r2SCAN+rVV10 run on glassy Te72Ge18Se10 (remark: a learned potential made the glass; this method failed its lab check; its conductivities tend to be low) finished: Allen-Feldman thermal conductivity at 300 K = 0.125 W/(m K), thermal diffusivity at 300 K = 0.109 mm²/s
r2SCAN+rVV10 run on glassy SiO2/Al2O3-doped HfO2 (9.8 mol% SiO2 and 9.3 mol% Al2O3) (remark: a learned potential made the glass; this method failed its lab check; its conductivities tend to be low) finished: Allen-Feldman thermal conductivity at 300 K = 0.813 W/(m K), thermal diffusivity at 300 K = 0.326 mm²/s
r2SCAN+rVV10 run on glassy Sn0.73Zn0.27O1.73 (remark: a learned potential made the glass; this method failed its lab check; its conductivities tend to be low) finished: Allen-Feldman thermal conductivity at 300 K = 0.817 W/(m K), thermal diffusivity at 300 K = 0.324 mm²/s
r2SCAN+rVV10 run on glassy S44Se36Ga20 (remark: a learned potential made the glass; this method failed its lab check; its conductivities tend to be low) finished: Allen-Feldman thermal conductivity at 300 K = 0.164 W/(m K), thermal diffusivity at 300 K = 0.115 mm²/s
r2SCAN+rVV10 run on amorphous Zn31Al30In26Ga13 oxide (remark: a learned potential made the glass; this method failed its lab check; its conductivities tend to be low) finished: Allen-Feldman thermal conductivity at 300 K = 0.797 W/(m K), thermal diffusivity at 300 K = 0.314 mm²/s
r2SCAN+rVV10 run on glassy In0.46Zn0.35Sn0.19O1.42 (remark: a learned potential made the glass; this method failed its lab check; its conductivities tend to be low) finished: Allen-Feldman thermal conductivity at 300 K = 0.803 W/(m K), thermal diffusivity at 300 K = 0.314 mm²/s
r2SCAN+rVV10 run on glassy Te53Ge27As20 (remark: a learned potential made the glass; this method failed its lab check; its conductivities tend to be low) finished: Allen-Feldman thermal conductivity at 300 K = 0.138 W/(m K), thermal diffusivity at 300 K = 0.111 mm²/s
r2SCAN+rVV10 run on glassy Si0.58Al0.42O0.63N0.77 (remark: a learned potential made the glass; this method failed its lab check; its conductivities tend to be low) finished: Allen-Feldman thermal conductivity at 300 K = 1.30 W/(m K), thermal diffusivity at 300 K = 0.607 mm²/s
r2SCAN+rVV10 run on glassy C0.9Si0.1 (ρ = 3.299 g/cm³) (remark: a learned potential made the glass; the glass is under strong stress; this method failed its lab check; its conductivities tend to be low) finished: Allen-Feldman thermal conductivity at 300 K = 1.73 W/(m K), thermal diffusivity at 300 K = 0.813 mm²/s
r2SCAN+rVV10 run on glassy Te56Ge24In20 (remark: a learned potential made the glass; this method failed its lab check; its conductivities tend to be low) finished: Allen-Feldman thermal conductivity at 300 K = 0.155 W/(m K), thermal diffusivity at 300 K = 0.124 mm²/s
r2SCAN+rVV10 run on glassy Se91Sb9 (remark: a learned potential made the glass; this method failed its lab check; its conductivities tend to be low) finished: Allen-Feldman thermal conductivity at 300 K = 0.134 W/(m K), thermal diffusivity at 300 K = 0.104 mm²/s
r2SCAN+rVV10 run on glassy SiO2-TiO2-La2O3-ZrO2 (27.5 mol% TiO2, 9.9 mol% La2O3 and 6.6 mol% ZrO2, balance SiO2) (remark: a learned potential made the glass; this method failed its lab check; its conductivities tend to be low) finished: Allen-Feldman thermal conductivity at 300 K = 0.769 W/(m K), thermal diffusivity at 300 K = 0.374 mm²/s
r2SCAN+rVV10 run on glassy Y2O3-SiO2-B2O3-Al2O3 (26.9 mol% Y2O3, 20.8 mol% B2O3 and 6.2 mol% Al2O3, balance SiO2) (remark: a learned potential made the glass; this method failed its lab check; its conductivities tend to be low) finished: Allen-Feldman thermal conductivity at 300 K = 0.744 W/(m K), thermal diffusivity at 300 K = 0.343 mm²/s
r2SCAN+rVV10 run on glassy B2O3/Al2O3-doped SiO2 (8 mol% B2O3 and 6.9 mol% Al2O3) (remark: a learned potential made the glass; this method failed its lab check; its conductivities tend to be low) finished: Allen-Feldman thermal conductivity at 300 K = 0.883 W/(m K), thermal diffusivity at 300 K = 0.512 mm²/s
r2SCAN+rVV10 run on glassy C0.8Si0.2 (ρ = 3.101 g/cm³) (remark: a learned potential made the glass; the glass is under strong stress; this method failed its lab check; its conductivities tend to be low) finished: Allen-Feldman thermal conductivity at 300 K = 1.44 W/(m K), thermal diffusivity at 300 K = 0.659 mm²/s
r2SCAN+rVV10 run on glassy SiO2-BaO-TiO2 (33 mol% BaO and 17 mol% TiO2, balance SiO2) (remark: a learned potential made the glass; this method failed its lab check; its conductivities tend to be low) finished: Allen-Feldman thermal conductivity at 300 K = 0.567 W/(m K), thermal diffusivity at 300 K = 0.303 mm²/s
r2SCAN+rVV10 run on glassy Ag0.25Sb0.25Te0.5 (remark: a learned potential made the glass; this method failed its lab check; its conductivities tend to be low) finished: Allen-Feldman thermal conductivity at 300 K = 0.176 W/(m K), thermal diffusivity at 300 K = 0.131 mm²/s
r2SCAN+rVV10 run on glassy Al2O3-HfO2-ZrO2-Y2O3 (19.8 mol% HfO2, 14.9 mol% ZrO2 and 5.8 mol% Y2O3, balance Al2O3) (remark: a learned potential made the glass; this method failed its lab check; its conductivities tend to be low) finished: Allen-Feldman thermal conductivity at 300 K = 1.11 W/(m K), thermal diffusivity at 300 K = 0.448 mm²/s
r2SCAN+rVV10 run on glassy S50Te35Ge15 (remark: a learned potential made the glass; this method failed its lab check; its conductivities tend to be low) finished: Allen-Feldman thermal conductivity at 300 K = 0.141 W/(m K), thermal diffusivity at 300 K = 0.112 mm²/s
r2SCAN+rVV10 run on glassy Se62Ge25In13 (remark: a learned potential made the glass; this method failed its lab check; its conductivities tend to be low) finished: Allen-Feldman thermal conductivity at 300 K = 0.176 W/(m K), thermal diffusivity at 300 K = 0.127 mm²/s
r2SCAN+rVV10 run on glassy Hf0.51Al0.49O1.46N0.2 (remark: a learned potential made the glass; this method failed its lab check; its conductivities tend to be low) finished: Allen-Feldman thermal conductivity at 300 K = 0.899 W/(m K), thermal diffusivity at 300 K = 0.352 mm²/s
r2SCAN+rVV10 run on glassy Al0.8Si0.2O0.64N0.64 (remark: a learned potential made the glass; this method failed its lab check; its conductivities tend to be low) finished: Allen-Feldman thermal conductivity at 300 K = 1.45 W/(m K), thermal diffusivity at 300 K = 0.632 mm²/s
r2SCAN+rVV10 run on amorphous Si52B29P19 oxide (remark: a learned potential made the glass; this method failed its lab check; its conductivities tend to be low) finished: Allen-Feldman thermal conductivity at 300 K = 0.767 W/(m K), thermal diffusivity at 300 K = 0.449 mm²/s
r2SCAN+rVV10 run on glassy Ta2O5-doped HfO2 (24.2 mol% Ta2O5) (remark: a learned potential made the glass; this method failed its lab check; its conductivities tend to be low) finished: Allen-Feldman thermal conductivity at 300 K = 0.787 W/(m K), thermal diffusivity at 300 K = 0.320 mm²/s